Compound & Symmetry & Case & Functional & Remark & Result \\
\hline
CaCuGeH & P4/nmm & - & MACE-MPA-0 (machine-learned potential) & - & lowest optical phonon at the zone centre (negative if imaginary) 30.40 cm⁻¹ \\
η-AuSn4 & Ccce & - & optB88-vdW & - & lowest optical phonon at the zone centre (negative if imaginary) 31.97 cm⁻¹ \\
NaSr2SbO & P4/mmm & - & MACE-MPA-0 (machine-learned potential) & - & bulk modulus 44 GPa \\
PdBa$_3$O$_4$ & I4/mmm & - & evGW0@r2SCAN & - & calculated smallest direct gap 3.357 eV \\
ordered Sc$_{0.5}$In$_{0.25}$Al$_{0.25}$N & R$\bar{3}$m & +1.5% biaxial strain in the (0001) plane & DFT-r2SCAN & - & lowest optical phonon at the zone centre (negative if imaginary) 117.7 cm⁻¹; mean lattice thermal conductivity at 300 K 6.276 W/(m K); lattice thermal conductivity across the c axis at 300 K 6.982 W/(m K); lattice thermal conductivity along the c axis at 300 K 4.865 W/(m K); mean lattice thermal conductivity at 300 K with a single isotope of each element 6.279 W/(m K) \\
ordered Zr$_{0.5}$Hf$_{0.5}$S$_{1.5}$Se$_{0.5}$ & P3m1 & - & rVV10 & - & bulk modulus 38 GPa \\
diiron silicide & P$\bar{3}$m1 & +1.5% shear strain between [0001] and [11-20] & CHGNet 0.3.0 (machine-learned potential) & - & lowest optical phonon at the zone centre (negative if imaginary) 59.80 cm⁻¹ \\
InTi$_2$NbB & P4/mmm & - & PET-OMat-S (machine-learned potential) & - & shear modulus (Hill average) 67.98 GPa; Young's modulus (Hill average) 174.8 GPa; elastic constant C11 247.1 GPa; elastic constant C12 73.12 GPa; elastic constant C13 76.69 GPa; elastic constant C33 278.6 GPa \\
AlSc$_5$N$_6$ & Pmmm & - & SCAN & doubtful: it includes the strain energy of another functional's geometry & formation energy -2.04 eV per atom \\
TaPdTe3S & Cm & on the lattice of PtPdTe3S & r2SCAN+D3(BJ) & - & density of states within about 0.2 eV of the Fermi level 0.563 states/eV per atom \\
BaMoPO6 & P312 & - & PBEsol+U & not the ground state & volume 13.6 Å³ per atom \\
PdFe$_4$Ta & F$\bar{4}$3m & - & DFT-PBEsol & - & volume 12.2 Å³ per atom \\
InAg$_2$Ca & Fm$\bar{3}$m & at 1.5 GPa & N12-SX & - & calculated band gap 0.00 eV \\
SnMgSeO$_6$ & P312 & - & DFT (LDA) & - & lowest optical phonon at the zone centre (negative if imaginary) 113.8 cm⁻¹; mean electronic relative permittivity 3.922; long-wavelength refractive index (mean over directions) 1.980; birefringence (extraordinary less ordinary index) -0.201 \\
magnesium germanium nitride & P3m1 & - & DFT-r2SCAN & without LO-TO splitting & highest zone-center phonon 833 cm⁻¹ \\
ordered Ga$_{0.5}$In$_{0.5}$S & R3m & - & SCAN & - & calculated smallest direct gap 1.519 eV \\